## orthorhombic MnCu14Zn (space group Amm2), neutral copper vacancy (V(Cu)) (site 6 of 7), supercell of 48 atoms
r2SCAN results
mean outward shift of the defect site's first shell of neighbours: -0.022 Å
largest shift of a host atom: 0.035 Å

## tetragonal LaPd4P2 (space group P42/mnm), neutral phosphorus-on-palladium antisite (P(Pd)), supercell of 28 atoms
r2SCAN results
mean outward shift of the defect site's first shell of neighbours: 0.002 Å
largest shift of a host atom: 0.539 Å

## triclinic SnGe13 (space group P1), neutral germanium vacancy (V(Ge)) (site 2 of 13), supercell of 28 atoms
r2SCAN results
mean outward shift of the defect site's first shell of neighbours: -0.209 Å
largest shift of a host atom: 0.295 Å

## tetragonal Ba2Cu4SnSb3 (space group P-4m2), neutral copper vacancy (V(Cu)) (site 1 of 3), supercell of 30 atoms
r2SCAN results
mean outward shift of the defect site's first shell of neighbours: 0.061 Å
largest shift of a host atom: 0.095 Å

## orthorhombic TaMoSe3Te (space group Pmm2), neutral molybdenum vacancy (V(Mo)) (next to 4 Se and 2 Te), supercell of 24 atoms
r2SCAN+rVV10 results
remark: doubtful: the cells may differ in a second way, such as a distortion that only some of them made, so their differences needn't come from the stated change
mean outward shift of the defect site's first shell of neighbours: 0.122 Å
largest shift of a host atom: 0.674 Å

## monoclinic Cd2Zn2Se3Te (space group Pm), neutral cadmium-on-tellurium antisite (Cd(Te)) (next to 1 Cd and 3 Zn), supercell of 32 atoms
r2SCAN results
mean outward shift of the defect site's first shell of neighbours: 0.023 Å
largest shift of a host atom: 0.812 Å

## InAl2AsSb2 (space group P1), neutral Sb vacancy (next to 3 Al and 1 In), 24-atom cell
r2SCAN results
mean outward shift of the defect site's first shell of neighbours: -0.277 Å
largest shift of a host atom: 2.216 Å

## orthorhombic Rb2CdSn (space group Cmcm), neutral cadmium vacancy (V(Cd)), supercell of 32 atoms
r2SCAN results
mean outward shift of the defect site's first shell of neighbours: -0.307 Å
largest shift of a host atom: 0.307 Å

## triclinic MnI4 (space group P-1), neutral iodine vacancy (V(I)) (1-fold site), supercell of 30 atoms
rVV10 results
mean outward shift of the defect site's first shell of neighbours: 0.314 Å
largest shift of a host atom: 0.319 Å

## Ti5Nb3C4 (space group Cm), neutral C vacancy (site 1 of 3), 24-atom cell
r2SCAN results
mean outward shift of the defect site's first shell of neighbours: 0.035 Å
largest shift of a host atom: 0.099 Å

## cubic MnZnFe4O8 (space group F-43m), neutral oxygen vacancy (V(O)) (next to 3 Fe and 1 Mn), supercell of 28 atoms
PBEsol results
mean outward shift of the defect site's first shell of neighbours: -0.185 Å
largest shift of a host atom: 0.441 Å

## orthorhombic PtNi6AgAl8 (space group Cmmm), neutral nickel-on-aluminum antisite (Ni(Al)) (8-fold site), supercell of 32 atoms
r2SCAN results
mean outward shift of the defect site's first shell of neighbours: -0.001 Å
largest shift of a host atom: 0.087 Å